Crystal	Space group	Method	Volume [Å³ per atom]
trigonal AlGa5N6	P3m1	GFN1-xTB (tight binding)	12.9
orthorhombic In2AlGaAs3Sb	Pmm2	GGA-PBEsol	26.8